Crystal & Symmetry & Method & Result \\
\hline
orthorhombic Mn$_{3}$Fe$_{2}$RhAs$_{3}$ & Amm2 & r2SCAN & plasma frequency 3.10 eV; rms Fermi velocity 3.72 ×10⁵ m/s; resistivity times mean free path 21.2 ×10⁻¹⁶ Ω m²; lowest plasma frequency 2.65 eV; highest plasma frequency 3.59 eV; resistivity times mean free path along best axis 15.7 ×10⁻¹⁶ Ω m² \\
trigonal Ba$_{2}$SrSb$_{2}$ & P$\bar{3}$m1 & HSE06 & computed least direct gap 1.10 eV; computed band gap with spin-orbit coupling 0.71 eV; computed least direct gap with spin-orbit coupling 1.08 eV \\
cubic MnNiCuIn & F$\bar{4}$3m & r2SCAN & plasma frequency 6.87 eV; rms Fermi velocity 7.77 ×10⁵ m/s; resistivity times mean free path 8.68 ×10⁻¹⁶ Ω m²; spin polarisation of current 48 % \\
monoclinic K$_{3}$La$_{2}$TbSe$_{6}$ & C2/m & r2SCAN+rVV10 & electron density of states mass 1.4 m_e; effective density of conduction states at 300 K 4.4e+19 per cm³; distance to the next conduction band 0.24 eV; hole mass 0.98 m_e; hole density of states mass 1.7 m_e; effective density of valence states at 300 K 5.7e+19 per cm³ \\